Computed values

Crystal  Space group  System  Method  Result
SrBr2  P42/mnm  -  DFT-LDA  computed lowest direct bandgap 4.008 eV
gupeiite (triiron silicide)  -  -  r2SCAN meta-GGA  wavenumber of the lowest-lying optical phonon at the Brillouin zone centre (negative if imaginary) 242.6 cm-1
InMg7  Fm-3m  -  HSE06 hybrid DFT  density of states N(E) averaged over approximately EF ± 0.2 eV 0.369 states/eV per atom
Al3GaAs2PSb  Pm  (001)-plane biaxial strain: +1%, cell clamped out of plane  r2SCAN meta-GGA  wavenumber of the lowest-lying optical phonon at the Brillouin zone centre (negative if imaginary) 60.91 cm-1